First-principles data

| formula | symmetry | system | functional | specific surface energy [J m⁻²] |
|---|---|---|---|---|
| lead hafnium sulfide (PbHfS3) | Pnma | (001) surface plane | r²SCAN+rVV10 | 0.30 |